First-principles data

At the GW (G0W0@r²SCAN) level, Cd₈Te₃Se₅ [Cm] (remark: doubtful) shows a calculated band gap of 1.2 eV.